Calculated properties

Crystal & Space group & Case & Functional & Remark & Result \\
\hline
the reaction SiH3Br* → SiH2Br* + H* on Sc/Si-terminated ScSi(010) (axes c < a < b) & - & - & harmonic transition-state theory on optB88-vdW//rev-vdW-DF2 & the same calculation in rev-vdW-DF2 missed its lab check on barriers; it probably has a faster way to split; no saddle was found on the path & log10 γ at 300 °C, γ = reaction probability per gas-surface collision 0.0 \\
reaction MoH2(EtCp)2* → MoH2(EtCp)* + (EtCp)* on Mo(110) precovered with 9.1 H per nm² & - & slab area 1.75 × 10⁻¹⁴ cm² per cell & rev-vdW-DF2 & this method missed its lab check on clean surfaces' barriers; an adsorbate's ring lies on the surface, and has nearly left its metal; only an estimate, as no saddle converged & forward activation barrier from the adsorbed reactant 0.51 eV \\
γ-InSe (R3m) with 6.25 at.% of the In sublattice occupied by Cd (1.1×10^21 cm^-3) & - & bulk vdW solid, neutral dopant array, site coordinated by 3 Se plus 1 In in the lower half of the layer (z), undoped-host lattice parameters from r2SCAN+rVV10, site point group 3m, SOC off & LAK on r2SCAN+rVV10 geometries & not checked against measurements; another form is close in energy, and other methods may prefer it & magnetic moment per impurity atom 0.70 μ_B; Cd local moment 0.04 μ_B; magnetic moment on the nearest neighbors of Cd 0.21 μ_B \\
the reaction (CH3)2NNH2* → CH3N(CH2)NH2* + H* on Ir(111) precovered with 7.8 NH per nm² & - & 1.03 nm² cell & rev-vdW-DF2 & the layer has a lower arrangement that the search missed & d(C–H) at the transition state for the bond being cleaved 1.53 Å; abs(ν_imag) at the TS, rigid slab 891 cm-1; q_ads(TS), net Bader charge -0.06 e; E_ZPE(TS) − E_ZPE(IS) -0.16 eV \\
W_Sn-doped Zn2SnO4 (P4122) at 25% site fraction, 3.1×10²¹ W/cm³ & - & periodically doped with neutral impurities, r2SCAN cell parameters from before doping, excluding SOC & LAK on r2SCAN geometries & not checked against measurements & calculated energy gap of the pure host crystal 2.266 eV \\
o-phase Hf0.5Zr0.5O2 with W(001) top and bottom electrodes & - & added F atom (bonded to 2 Hf at 2.17 to 2.24 Å and 1 W at 2.20 Å; 2.1 Å into the orthorhombic Hf0.5Zr0.5O2 from the electrode's outer plane that the polarization points towards) at F on O's site (2.1 Å into the orthorhombic Hf0.5Zr0.5O2 from the electrode's outer plane that the polarization points towards) in a stack & PBEsol ΔSCF on r2SCAN geometries & atoms' shifts narrowly missed their lab check; one small model of the interface; the oxide's binding energies are probably too high & F 1s BE (vs. EF, calibrated to one measured line) 686.16 eV \\
C (carbon) & Fd-3m, No. 227 & nearest-neighbor H_{i}–V_{C} pair, N↑ − N↓ equivalent to 1 μB at q = 0 and 2 μB at q = -1 & DFT-HSE06 & may be a broken-symmetry spin state; such energies were too low in their lab check & vertical emission energy for radiative electron capture at charge state 0 2.83 eV; vertical optical ionization energy, electron to the conduction band, initial charge state -1 3.04 eV; vertical emission energy for radiative hole capture at charge state -1 2.25 eV; vertical photoionization energy for hole emission from charge state 0 2.47 eV \\
clean Si(001)-(2×1) surface & - & gain peak (mostly the antisymmetric C-H stretch of CH3 bonded to Si) in the infrared difference spectrum (after less before, reacting groups only, field normal to the surface, 20 cm-1 line width) of the step SiH3CH3(g) → SiH2CH3* + H* (at the two atoms of one dimer (bare Si and bare Ge)), computational cell 2.4 nm² in area & r2SCAN+rVV10 & not checked against measurements; the product may have lower forms & IR intensity gained per cell (single-line equivalent at equal height) 2.6 km/mol \\
amorphous mixed oxide of indium, gallium and zinc in the atomic proportions 5:1:6 & - & In atom (bonded to 5 O; to 6 O without the defect; 2.62 Å from the defect) at interstitial H (charge -1; as a hydroxyl; nearest metals In at 2.6 Å, In at 2.6 Å, In at 2.6 Å, Ga at 2.7 Å and Zn at 2.9 Å) & HSE06 on r2SCAN geometries & such values missed their lab check, which had only other elements; a learned potential made the glass; it may ionize in a larger cell; metals trap two of the electrons, and in HSE06 such forms are almost never as stable as charge +1; includes a lasting rearrangement of the glass & C_Q(¹¹⁵In) -225 MHz \\
ALD surface step RhCl(PF3)2* + H* → Rh(PF3)2* + HCl* on Rh(111) with 5.1 nm⁻² of preadsorbed H & - & slab area 1.57 × 10⁻¹⁴ cm² per cell & r2SCAN+rVV10//rev-vdW-DF2 & the same calculation in rev-vdW-DF2 missed its lab check on clean surfaces' barriers; it may split as it lands; the barrier may be too low, as DFT didn't follow the whole path; DFT didn't follow the whole path; the slab's lower magnetic state isn't used & activation energy relative to the separately adsorbed reactants 1.82 eV \\
H2 on Al-terminated γ-TiAl(110) with 7.3 I nm⁻² preadsorbed & - & slab area 1.37 × 10⁻¹⁴ cm² per cell & rev-vdW-DF2 & the surface itself rearranges; the layer rearranges into a lower form than its reference; an adsorbed state may be short-lived; the search may have missed a lower arrangement of the layer; may include a further rebuilding of the surface & Bader charge on the adsorbate (net) -0.01 e; ΔΦ (after minus before adsorption) 0.00 eV; highest unscaled harmonic adsorbate frequency ω_max 4278 cm-1 \\
surface step Al(CH3)* + H* → Al* + CH4* on the Al/Ru-terminated RuAl(110) surface & - & - & harmonic transition-state theory on RPBE//rev-vdW-DF2 & - & log10 of the forward rate coefficient in s⁻¹ per surface site at 200 °C, for unit coverages of the reactants -7.9; log10 of the forward rate coefficient in s⁻¹ per surface site at 300 °C, for unit coverages of the reactants -4.3; log10 of the forward rate coefficient in s⁻¹ per surface site at 400 °C, for unit coverages of the reactants -1.7; log10(k_rev/s⁻¹) at 300 °C, per site at unit coverages 1.0 \\